Relaxed structures from a DFT study of In on Si's site next to interstitial Co in Si (Fd-3m)

They can include metastable forms, forms that only their symmetry keeps from distorting, and reference structures, such as a clean host or a free molecule. Many lattices were held, and may come from another functional. Learned potentials proposed many of the starting structures, and made any amorphous part.

A supercell with the defect (1 Co, 1 In and 215 Si atoms, net moment 2 μB), relaxed in HSE06:
217
Lattice="16.3327 0 0 0 0 16.3327 0 -16.3327 0" pbc="T T T"
Si 3.385 -12.873 0.623
Si 8.903 -2.058 0.623
Si 0.661 -15.658 0.664
Si 6.125 -15.653 0.666
Si 11.575 -15.65 0.679
Si 8.853 -12.925 0.675
Si 14.293 -12.928 0.678
Si 0.677 -10.204 0.678
Si 6.127 -10.203 0.68
Si 11.571 -10.207 0.679
Si 3.402 -7.485 0.681
Si 8.849 -7.483 0.68
Si 14.292 -7.486 0.68
Si 0.682 -4.764 0.683
Si 6.12 -4.782 0.664
Si 11.573 -4.766 0.678
Si 3.401 -2.045 0.684
Si 14.291 -2.042 0.681
Si 10.209 -14.284 2.035
Si 15.651 -14.29 2.04
Si 4.722 -14.224 1.974
Si 2.035 -11.561 2.044
Si 7.493 -11.569 2.035
Si 12.932 -11.568 2.037
Si 4.764 -8.845 2.042
Si 10.21 -8.846 2.038
Si 15.653 -8.845 2.04
Si 2.046 -6.12 2.045
Si 7.486 -6.125 2.04
Si 12.933 -6.125 2.04
Si 4.776 -3.417 2.018
Si 10.215 -3.408 2.044
Si 15.657 -3.399 2.045
Si 2.028 -0.669 2.017
Si 7.553 -0.722 1.974
Si 12.931 -0.68 2.042
Si 3.335 -15.552 3.302
Si 6.225 -2.109 3.302
Si 8.863 -15.652 3.402
Si 14.292 -15.652 3.403
Co 6.13 -15.648 3.396
Si 0.661 -12.914 3.408
Si 6.125 -12.915 3.403
Si 11.575 -12.928 3.4
Si 3.404 -10.207 3.403
Si 8.848 -10.203 3.401
Si 14.287 -10.203 3.4
Si 0.681 -7.486 3.402
Si 6.125 -7.485 3.403
Si 11.576 -7.491 3.401
Si 3.409 -4.757 3.407
Si 8.863 -4.783 3.407
Si 14.291 -4.763 3.403
Si 0.687 -2.037 3.407
Si 11.571 -2.04 3.403
Si 2.028 -14.267 4.752
Si 12.931 -14.292 4.763
Si 7.553 -14.224 4.805
Si 4.756 -11.571 4.772
Si 15.639 -11.557 4.765
Si 10.237 -11.54 4.755
Si 2.041 -8.847 4.764
Si 7.486 -8.845 4.763
Si 12.931 -8.847 4.762
Si 15.626 -6.151 4.763
Si 4.763 -6.126 4.764
Si 10.22 -6.137 4.764
Si 1.983 -3.461 4.774
Si 7.511 -3.417 4.751
Si 12.93 -3.403 4.765
Si 10.207 -0.688 4.771
Si 15.651 -0.682 4.765
In 4.644 -0.801 4.884
Si 0.687 -15.657 6.12
Si 11.571 -15.652 6.123
Si 3.401 -12.933 6.128
Si 8.903 -12.873 6.141
Si 14.291 -12.931 6.125
Si 0.68 -10.208 6.125
Si 6.125 -10.207 6.123
Si 11.581 -10.195 6.128
Si 3.402 -7.487 6.126
Si 8.847 -7.486 6.125
Si 14.278 -7.498 6.129
Si 0.638 -4.806 6.127
Si 6.121 -4.759 6.119
Si 11.57 -4.765 6.125
Si 8.845 -2.044 6.127
Si 14.291 -2.043 6.126
Si 6.225 -15.552 6.192
Si 3.219 -2.225 6.308
Si 4.776 -14.267 7.5
Si 10.215 -14.294 7.491
Si 15.657 -14.295 7.482
Si 2.042 -11.57 7.487
Si 7.483 -11.561 7.493
Si 12.933 -11.568 7.486
Si 15.649 -8.851 7.487
Si 4.763 -8.848 7.486
Si 10.207 -8.845 7.487
Si 2.037 -6.133 7.49
Si 7.483 -6.121 7.482
Si 12.926 -6.126 7.488
Si 4.755 -3.461 7.544
Si 10.208 -3.404 7.486
Si 15.644 -3.408 7.491
Si 1.984 -0.691 7.544
Si 7.511 -0.668 7.499
Si 12.93 -0.682 7.486
Si 3.409 -15.657 8.84
Si 14.291 -15.653 8.846
Si 0.682 -12.933 8.847
Si 11.573 -12.928 8.849
Si 3.403 -10.208 8.848
Si 8.848 -10.204 8.849
Si 14.291 -10.21 8.85
Si 6.125 -7.487 8.846
Si 11.566 -7.485 8.849
Si 8.844 -4.763 8.846
Si 14.285 -4.767 8.85
Si 6.121 -2.036 8.842
Si 11.57 -2.042 8.848
Si 8.863 -15.656 8.866
Si 6.12 -12.914 8.865
Si 0.676 -7.492 8.85
Si 3.4 -4.806 8.889
Si 0.638 -2.044 8.889
Si 2.046 -14.295 10.203
Si 7.486 -14.29 10.208
Si 12.933 -14.29 10.208
Si 4.763 -11.557 10.219
Si 10.209 -11.567 10.207
Si 15.653 -11.572 10.208
Si 2.04 -8.851 10.21
Si 7.488 -8.844 10.207
Si 12.929 -8.846 10.208
Si 4.764 -6.151 10.234
Si 10.206 -6.124 10.207
Si 15.65 -6.126 10.209
Si 2.037 -3.407 10.216
Si 7.483 -3.399 10.204
Si 12.926 -3.405 10.209
Si 4.763 -0.681 10.209
Si 10.22 -0.681 10.22
Si 15.626 -0.68 10.234
Si 0.681 -15.652 11.569
Si 6.125 -15.652 11.568
Si 11.576 -15.651 11.574
Si 3.402 -12.931 11.568
Si 8.849 -12.93 11.566
Si 14.292 -12.929 11.569
Si 0.678 -10.21 11.569
Si 6.127 -10.203 11.572
Si 11.57 -10.207 11.569
Si 3.399 -7.499 11.582
Si 8.848 -7.484 11.567
Si 14.29 -7.487 11.57
Si 0.677 -4.767 11.575
Si 6.125 -4.763 11.569
Si 11.566 -4.766 11.568
Si 3.402 -2.043 11.57
Si 8.847 -2.042 11.569
Si 14.278 -2.046 11.58
Si 4.764 -14.292 12.928
Si 10.21 -14.288 12.929
Si 15.653 -14.29 12.928
Si 2.04 -11.57 12.928
Si 7.49 -11.569 12.927
Si 12.932 -11.568 12.929
Si 4.767 -8.848 12.931
Si 10.209 -8.845 12.928
Si 15.652 -8.847 12.93
Si 2.04 -6.127 12.934
Si 7.488 -6.124 12.927
Si 12.929 -6.125 12.929
Si 4.763 -3.403 12.931
Si 10.208 -3.404 12.927
Si 15.649 -3.404 12.934
Si 2.041 -0.681 12.93
Si 7.486 -0.68 12.928
Si 12.931 -0.679 12.93
Si 3.404 -15.652 14.29
Si 8.848 -15.651 14.286
Si 14.287 -15.65 14.286
Si 0.677 -12.928 14.287
Si 6.127 -12.93 14.286
Si 11.571 -12.929 14.29
Si 3.398 -10.196 14.279
Si 8.849 -10.207 14.289
Si 14.291 -10.207 14.29
Si 0.678 -7.486 14.293
Si 6.127 -7.489 14.285
Si 11.57 -7.486 14.29
Si 3.403 -4.765 14.291
Si 8.848 -4.766 14.287
Si 14.291 -4.767 14.293
Si 0.68 -2.042 14.291
Si 6.125 -2.04 14.29
Si 11.581 -2.046 14.278
Si 2.035 -14.294 15.644
Si 10.213 -11.565 15.648
Si 4.773 -11.54 15.623
Si 4.763 -6.136 15.64
Si 10.209 -6.124 15.65
Si 7.483 -3.41 15.644
Si 10.237 -0.672 15.623
Si 15.639 -0.682 15.639
Si 7.493 -14.285 15.652
Si 12.932 -14.287 15.651
Si 15.652 -11.567 15.65
Si 2.04 -8.845 15.653
Si 7.49 -8.844 15.651
Si 12.932 -8.847 15.651
Si 15.653 -6.125 15.655
Si 2.042 -3.404 15.653
Si 12.933 -3.403 15.651
Si 4.756 -0.689 15.654
